Sr2CuAu3Sn4 (space group P1) by r2SCAN meta-GGA => average nearest-neighbor distance around Au (CN = 6) 2.806 Å
Sr4Ni2AgAuAl8 (space group Cm) by r2SCAN meta-GGA => average nearest-neighbor distance around Au (CN = 6) 2.617 Å, average nearest-neighbor distance around Ag (CN = 6) 2.636 Å
Cs6AgAu3I2 (space group C2) by HSE06 hybrid DFT => average nearest-neighbor distance around Au (CN = 6) 3.785 Å, average nearest-neighbor distance around Ag (CN = 6) 3.881 Å